With r2SCAN on HSE06 geometries, we obtain for the Y vacancy complexed with a N dopant on an O site in cubic yttria (space group Ia3̄) (charge -1, spin 1/2, on the Y site with 6 O at a mean 2.28 Å, about C1 symmetry, nucleus: Y with 5 O at 2.14 to 2.29 Å, 3.48 Å from the atom with the most spin) (remark: this charge is never the stable one; the isotropic part lacks core polarization) an A_iso(⁸⁹Y) of -0.45 MHz and an Y-89 axial HFCC b (A∥ = a_iso + 2b) of -0.34 MHz.
With r2SCAN on HSE06 geometries, we obtain for an Y dopant on a Zr site in ordered Hf₀.₅Zr₀.₅O₂ (space group Pc) (polar orthorhombic phase, Hf and Zr in alternate (001) planes, charge +1, spin 1, about C1 symmetry, nucleus: Y with 8 O at 2.14 to 3.04 Å, part of the defect, 2.38 Å from the atom with the most spin) (remark: a lower, rearranged state exists; the isotropic part lacks core polarization) an A_iso(⁸⁹Y) of 2.24 MHz and an Y-89 axial HFCC b (A∥ = a_iso + 2b) of -0.33 MHz.